First-principles data

r2SCAN meta-GGA gives Mg2HfGeO6 [R3] (+2.4% uniaxial strain along [0001]) a computed band gap E_g of 4.67 eV. DFT-LDA predicts that Pb2MgSi2O7 [P-421m] has a volume per atom of 13.7 Å³ per atom. TM predicts that Al3 Co2 [I4/mmm] has a computed band gap E_g of 0.00 eV. PBEsol+D3 gives Br6 Mg1 Sb1 Tl1 [P312] a computed band gap E_g of 2.62 eV. MS0 gives Mg5Ag6Al [Immm] (remark: doubtful: it includes the strain energy of another functional's geometry) a formation energy from the elements of -0.32 eV/atom. SevenNet-l3i5 (machine-learned potential) gives Sr2AsCl [R-3m] an elastic stiffness coefficient c44 of 13.93 GPa, a Poisson's ratio from the Hill-averaged bulk and shear moduli of 0.313, a polycrystalline P-wave velocity of 3.634 km/s, a shear sound speed (polycrystalline) of 1.895 km/s and a θ_D from elastic constants of 199.1 K. DFT (PBEsol) gives Cd1 Lu6 Si1 Zn4 [Cmmm] (keeping the Sc6Zn4CdSi lattice) a mean density of states in a window of roughly ±0.4 eV centred on E_F of 0.639 states/eV per atom, a shear modulus (VRH average) of 49.08 GPa, a VRH-averaged elastic modulus E of 129.4 GPa, a Poisson's ratio from the Hill-averaged bulk and shear moduli of 0.319, a polycrystalline P-wave velocity of 4.098 km/s and a shear sound speed (polycrystalline) of 2.115 km/s. HLE17 gives Ga1 O6 Y3 [Cmc21] (at a pressure of 10 GPa) a CBM effective mass of 0.64 m₀.